dissociation of adsorbed CH3NH into adsorbed CH3N and H on Ru(10-15)
functional: optB88-vdW//rev-vdW-DF2
remark: not checked against measurements
surface reaction energy ΔE, each adsorbate in its own cell: -0.17 eV

bare Mo(110), reaction Mo(NtBu)2(NMe2)2 → Mo(NtBu)2(NMe2)* + NMe2* (Mo(NtBu)2(NMe2)2 = bis(tert-butylimido)bis(dimethylamido)molybdenum) at a full inhibitor layer of acetic acid (bound by AcOH → C2H3O* + O* + ½ H2; 3.9 per nm²), 1.54 nm² cell
functional: optB88-vdW//r²SCAN+rVV10
remark: not checked against measurements
ΔE_rxn (separated reactants → adsorbed products): 0.51 eV

surface step Al(Me-amd)(C2H5)2(ads) → Al(Me-amd)(C2H5)(ads) + C2H5(ads) on the Al/Rh termination of RhAl(110), Me-amd: N,N'-dimethylacetamidinate
functional: RPBE//rev-vdW-DF2
remark: this method puts whole depositions too far uphill
surface reaction energy ΔE, each adsorbate in its own cell: -0.70 eV

elementary step CHCCHCHC* + * → CCHCHC* + CH* on Rh(111)
functional: r²SCAN+rVV10//rev-vdW-DF2
remark: not checked against measurements; the slab's lower magnetic state isn't used
surface reaction energy ΔE, each adsorbate in its own cell: -0.61 eV

splitting of chemisorbed SiBr2 into adsorbed SiBr and a bromine adatom on Si-terminated C54-type TiSi2(111)
functional: rev-vdW-DF2
remark: not checked against measurements
surface reaction energy ΔE, each adsorbate in its own cell: -0.01 eV

hydroxylated m-ZrO2(-111) surface (4.5 bridging OH/nm²), reaction O-H* + Zr(NMe2)4 → O-Zr(NMe2)3* + HNMe2 (Zr(NMe2)4 = tetrakis(dimethylamido)zirconium) at a full inhibitor layer of acetic acid (bound by AcOH + OH* → C2H3O2* + H2O; 4.5 per nm²), less one molecule per cell,, surface cell area 1.33 nm²
functional: rev-vdW-DF2//r²SCAN+rVV10
remark: not checked against measurements
ΔE_rxn (separated reactants → adsorbed products): -1.21 eV
energy of the separated products relative to the separated reactants: -1.63 eV

AlClF2(ads) → AlF2(ads) + Cl(ads) on Al-terminated Al3Ti(110)
functional: rev-vdW-DF2
remark: this method puts whole depositions too far uphill
surface reaction energy ΔE, each adsorbate in its own cell: 0.41 eV

a-Si3N4 slab terminated by NH2 (4.3 nm⁻²) and NH (4.3 nm⁻²), reaction N-H* + Hf(OtBu)4 → N-Hf(OtBu)3* + tBuOH (Hf(OtBu)4 = tetrakis(tert-butoxo)hafnium) at a full inhibitor layer of acetylacetone (enol) (bound by Hacac + NH2* → C5H7O2* + NH3; 3.4 per nm²), less one molecule per cell,, surface cell area 1.16 nm²
functional: optB88-vdW//r²SCAN+rVV10
remark: not checked against measurements; its edge-sharing tetrahedra may be unusually reactive; one patch of a glass that a learned potential made; the slab has a lower form
ΔE_rxn (separated reactants → adsorbed products): 2.19 eV
energy of the separated products relative to the separated reactants: 1.16 eV

Pt(111) with 8.4 F per nm² on its terrace, etch step *PtF3 + *F → PtF4(g) (the Pt is an adatom, and takes F from the terrace), 1.07 nm² cell
functional: RPBE//r²SCAN+rVV10
remark: not checked against measurements; its electronic state is in doubt
surface reaction energy before product desorption: -0.31 eV
reaction energy with the product kept adsorbed in its lowest-energy geometry found: -0.48 eV

the reaction NiCl* → Ni* + Cl* on Si-terminated NiSi2(111)
functional: RPBE//rev-vdW-DF2
remark: this method puts whole depositions too far uphill
surface reaction energy ΔE, each adsorbate in its own cell: -0.26 eV

the reaction CH2NH2* → CH2NH* + H* on Al-terminated θ-CuAl2(001)
functional: rev-vdW-DF2
remark: not checked against measurements
surface reaction energy ΔE, each adsorbate in its own cell: -0.52 eV

the reaction SiHCl2* → SiCl2* + H* on Si-terminated TiSi(210) (axes b < c < a)
functional: rev-vdW-DF2
remark: not checked against measurements
surface reaction energy ΔE, each adsorbate in its own cell: 0.12 eV

CH3I(ads) → CH3(ads) + I(ads) on CoAl(110) with mixed Al/Co termination
functional: RPBE//rev-vdW-DF2
remark: not checked against measurements
surface reaction energy ΔE, each adsorbate in its own cell: -1.42 eV

SiCl* + H* → HCl* + Si* on Mo5Si3 (110), Si-terminated surface
functional: rev-vdW-DF2
remark: not checked against measurements
surface reaction energy ΔE, each adsorbate in its own cell: 1.77 eV

a-SiO2 with an OH site density of 4.1 sites/nm², reaction O-H* + MoO2Cl2 → O-MoO2Cl* + HCl at a full inhibitor layer of butylphosphonic acid (bound by BuPO3H2 + OH* → PC4H10O3* + H2O; 3.4 per nm²), surface cell area 1.45 nm²
functional: rev-vdW-DF2//r²SCAN+rVV10
remark: not checked against measurements; one patch of a glass that a learned potential made; the slab has a lower form
ΔE_rxn (separated reactants → adsorbed products): 1.02 eV

reaction TaF* → Ta* + F* on N-terminated ε-TaN(10-11)
functional: rev-vdW-DF2
remark: this method puts whole depositions too far uphill
surface reaction energy ΔE, each adsorbate in its own cell: 0.64 eV

PF2(ads) → PF(ads) + F(ads) on Al-terminated RuAl(100)
functional: rev-vdW-DF2
remark: not checked against measurements
surface reaction energy ΔE, each adsorbate in its own cell: -1.56 eV

amorphous La2Si2O7 network, reaction Si-O + H2O → Si-OH + H-O of one molecule with one Si-O bond, mean of representative bonds, n = 3
functional: r²SCAN+rVV10
remark: this method missed its lab check on reaction energies; a learned potential made the glass; the search is unsure in glasses with a metal; at some sites the attacked bond doesn't fully break
reaction energy relative to the gas-phase molecule and the pristine glass (negative = exothermic): 0.28 eV

otherwise hydrogen-terminated Si(001) 2x1 surface, reaction GaCl3(g) → GaCl2* + Cl* (dissociative adsorption; GaCl2 goes to the Ge atom and Cl to the Si atom) at the two atoms of one dimer (bare Si and bare Ge), 2.36 nm² supercell
functional: rev-vdW-DF2//r²SCAN+rVV10
remark: not checked against measurements
reaction energy with the separated reactants as the zero of energy, to the product: -2.39 eV

the reaction CHCHCCH* → CHCCHC* + H* on Ir(211)
functional: optB88-vdW//rev-vdW-DF2
remark: not checked against measurements
surface reaction energy ΔE, each adsorbate in its own cell: 0.02 eV

the reaction SiBr4* → SiBr3* + Br* on Si-terminated TaSi2(10-12)
functional: optB88-vdW//rev-vdW-DF2
remark: not checked against measurements
surface reaction energy ΔE, each adsorbate in its own cell: -1.27 eV

a-HfO2 with an OH site density of 6.7 sites/nm², reaction O-[C3H9Si]* + Hf(NMe2)4 → O-Hf(NMe2)3* + [C3H9Si]NMe2 (Hf(NMe2)4 = tetrakis(dimethylamido)hafnium) at a full inhibitor layer of chlorotrimethylsilane (bound by SiMe3Cl + H* → SiC3H9* + HCl; 2.5 per nm²), less one molecule per cell,, surface cell area 1.19 nm²
functional: rev-vdW-DF2//r²SCAN+rVV10
remark: not checked against measurements; one patch of a glass that a learned potential made; other bonds change too
ΔE_rxn (separated reactants → adsorbed products): -1.17 eV
energy of the separated products relative to the separated reactants: -0.54 eV

Re(0001) with a terrace F density of 3.8 per nm², etch step *ReF2 + *F → ReF3(g) (the Re is an adatom, and takes F from the terrace), 1.05 nm² supercell
functional: rev-vdW-DF2//r²SCAN+rVV10
remark: not checked against measurements; a structure isn't fully relaxed
surface reaction energy before product desorption: 0.05 eV

a-Ta2O5 with an OH site density of 4.7 sites/nm², reaction Ru(tmm)(CO)3 → Ru(tmm)(CO)2* + CO (Ru(tmm)(CO)3 = tricarbonyl(trimethylenemethane)ruthenium) at a full inhibitor layer of butanethiol (bound by BuSH + OH* → C4H9S* + H2O; 3.1 per nm²), less one molecule per cell,, surface cell area 1.27 nm²
functional: optB88-vdW//r²SCAN+rVV10
remark: not checked against measurements; one patch of a glass that a learned potential made; the slab has a lower form
ΔE_rxn (separated reactants → adsorbed products): 0.40 eV
energy of the separated products relative to the separated reactants: 0.80 eV